Simulation summary

When the reaction O-H* + HfCp2Cl2 → O-Hf(C5H5)Cl2* + CpH (HfCp2Cl2 = dichlorobis(cyclopentadienyl)hafnium) on methyl-terminated amorphous SiO2 with residual OH (2.8 Si-CH3 and 1.4 OH per nm²), a model of SiOCH (1.45 nm² supercell) is calculated with ωB97M-V//r2SCAN+rVV10 (remark: r2SCAN+rVV10 missed its lab check on barriers; a lower path may exist; one patch of a glass that a learned potential made; the slab may have a lower form), the activation energy Ea referenced to the adsorbed state is 1.39 eV and the TS energy relative to separated reactants is 0.42 eV. When the reaction BuPO3H2 → O2P(OH)Bu* + H* (by O-H scission, opening one of the surface's Si-Si bonds; BuPO3H2 = butylphosphonic acid) on Si(100)-(2×1), with one H on each dimer atom (1.18 nm² cell) is calculated with ωB97M-V//r2SCAN+rVV10 (remark: r2SCAN+rVV10 missed its lab check on barriers; a lower path may exist), the activation energy Ea referenced to the adsorbed state is 1.16 eV and the TS energy relative to separated reactants is 0.36 eV. When the reaction PH2* → PH* + H* (decomposition of an adsorbed fragment; the group's H moves to a surface Si atom that is two bonds from its site, and its P atom bonds to a surface Si atom that is bonded to its site) at the two atoms of one dimer (Si-PH2 and Si-H) on otherwise clean Si(001)-(2×1) with one subsurface Ge atom directly below the reaction site (2.36 nm² surface cell) is calculated with HSE06-D3(BJ)//r2SCAN+rVV10 (remark: r2SCAN+rVV10 missed its lab check on barriers; a bare dimer is flat rather than buckled in some state), the ΔE‡ is 1.00 eV and the reverse barrier is 1.06 eV. We ran r2SCAN+rVV10 on the reaction O-H* + O-ZnEt* → (O)2Zn* + C2H6 (later ligand exchange; following O-H* + ZnEt2 → O-ZnEt* + C2H6; the grafted Zn is bonded to one O and one OH of the surface) on hydroxylated bixbyite In2O3(111), with 3.4 bridging OH per nm² (1.78 nm² cell) (remark: this method missed its lab check on barriers; may be largely strain; the saddle covers only part of the step) and found that its ΔE‡ is 1.54 eV and its activation energy of the reverse reaction starting from the adsorbed products is 0.56 eV. We ran rev-vdW-DF2//r2SCAN+rVV10 on the reaction N-H* + Ru(EtCp)(NC4H4) → N-Ru(NC4H4)* + EtCpH (Ru(EtCp)(NC4H4) = (ethylcyclopentadienyl)(pyrrolyl)ruthenium) on amorphous Si3N4 with 4.3×10¹⁴ cm⁻² NH2 and 4.3×10¹⁴ cm⁻² NH (1.16 nm² supercell) (remark: r2SCAN+rVV10 missed its lab check on barriers; its edge-sharing tetrahedra may be unusually reactive; one patch of a glass that a learned potential made; the slab has a lower form) and found that its activation energy Ea referenced to the adsorbed state is 1.92 eV and its TS energy relative to separated reactants is 1.06 eV. We ran HSE06-D3(BJ)//r2SCAN+rVV10 on the reaction SiH4(g) → SiH3* + H* (dissociative adsorption; SiH3 goes to the C atom and H to the Si atom) at two bonded surface atoms (bare Si and bare C) on 4H-polytype SiC(11-20) otherwise covered by H (1.07 nm² surface cell) (remark: r2SCAN+rVV10 missed its lab check on barriers) and found that its Ea (relative to the adsorbed state) is 0.09 eV, its transition state energy with respect to the isolated reactants is -0.44 eV, its reverse barrier is 2.53 eV and its overall reaction barrier, maximum energy rise from any state to a subsequent state is 0.09 eV.